Simulation summary

Compound	System	Theory	Remark	log10 of the unblocked reaction probability per gas-surface encounter at 300 °C (no blocking by the layer)
reaction IrCp(CO)2* → Ir(CO)2* + (Cp)* on Ir(211) precovered with 5.5 H per nm²	simulation cell of 1.82 nm² in the surface plane	harmonic transition-state theory on r2SCAN+rVV10//rev-vdW-DF2	the same calculation in rev-vdW-DF2 missed its lab check on clean surfaces' barriers; the saddle is mainly another motion than the bond's breaking; may be too fast, as any rise to the separated fragments isn't counted	0.0
reaction Ru(C6H6)(chd)* → Ru(cyclo[CH2CHCHCHCHCH])(C6H6)* + H* on Ru(10-15) precovered with 5.9 NH per nm²	1.69 nm² cell, chd: 1,3-cyclohexadiene	harmonic transition-state theory on r2SCAN+rVV10//rev-vdW-DF2	the same calculation in rev-vdW-DF2 missed its lab check on clean surfaces' barriers; the barrier may be far too high, as the path may not begin at the reactant's lowest pose; the layer rearranges into a higher form than its reference, and a lower one may exist; the search may have missed a lower arrangement of the layer; DFT didn't follow the whole path; may be too fast, as any rise to the separated fragments isn't counted	0.0
reaction MoCp2Cl2* → Mo(cyclo[CCHCHCHCH])CpCl2* + H* on Mo(110) precovered with 9.1 NH per nm²	simulation cell of 1.75 nm² in the surface plane	harmonic transition-state theory on r2SCAN+rVV10//rev-vdW-DF2	the same calculation in rev-vdW-DF2 missed its lab check on clean surfaces' barriers; the layer has a lower arrangement that the search missed; the layer rearranges into a higher form than its reference, and a lower one may exist; the barrier may be too low, as DFT didn't follow the whole path; any barrier to entering the layer is left out; may be too fast, as any rise to the separated fragments isn't counted	0.0
the reaction RhF6* → RhF5* + F* on Rh(111) precovered with 7.9 CO per nm²	1.01 nm² cell	harmonic transition-state theory on rev-vdW-DF2	this method missed its lab check on clean surfaces' barriers; any barrier to entering the layer is left out; may be too fast, as any rise to the separated fragments isn't counted	0.0